Calculated properties

Ca2ScSbO6 (space group P21/c), Zr at the Sc position (Zr_{Sc}) / DD-RSH-CAM / (-1/+1) CTL above the VBM: 6.23 eV / (-1/+1) CTL below the CBM: 1.26 eV
Cu2MgSnSe4 (space group I-4), Sb at the Sn position (Sb_{Sn}) / r2SCAN with HSE06 band edges / no-phonon line energy for hole trapping by the defect in charge state 0: 0.61 eV / reorganization energy for hole capture by the q = 0 defect: 0.10 eV / average phonon energy for hole capture in charge state 0: 21 meV / lower bound on the HR factor for hole capture at charge 0: 4.8 / classical hole capture barrier from the configuration coordinate diagram (initial charge 0): 0.64 eV / peak photon energy emitted if hole capture by the 0 charge state is radiative: 0.51 eV
Ba2Ge (space group Pnma), Ga at the Ge position (Ga_{Ge}), Δμ at the growth limit of lowest defect ΔH_f / r2SCAN with HSE06 band edges / formation energy (E_F = E_g/2): 0.28 eV
SrMo0.75Cr0.25O4 (space group I41/a), configurationally random alloy / r2SCAN meta-GGA / volume per atom: 14.5 Å³ per atom
Ge, substitutional Sn atom complexed with a substitutional S atom (Sn_{Ge}–S_{Ge}) / r2SCAN meta-GGA / lowest total energy found for defects 4.01 Å apart minus that of the nearest pair in the +2 charge state: 0.30 eV / lowest total energy found for defects 4.71 Å apart minus that of the nearest pair in the +2 charge state: 0.33 eV / lowest total energy found for defects 5.68 Å apart minus that of the nearest pair in the +2 charge state: 0.32 eV
Tb2BiO2 (space group I4/mmm), (001)-oriented surface, Bi-terminated, with Tb beneath / r2SCAN meta-GGA / work function Φ: 4.93 eV
CaCrO4 (space group I41/amd), N on O's site / r2SCAN with HSE06 band edges / emission linewidth at room temperature for electron capture by the 0 charge state: 0.53 eV
SrMgSbF (space group P4/nmm), (102)-oriented surface, MgF-terminated, with Sb beneath, from the bulk band edges / HSE06 hybrid DFT / electron affinity χ: 2.48 eV